DFT results

We ran HSE06 on Sc5Ga3N8 (R-3m, rhombohedral) and found that its cell volume per atom is 10.5 Å3/atom.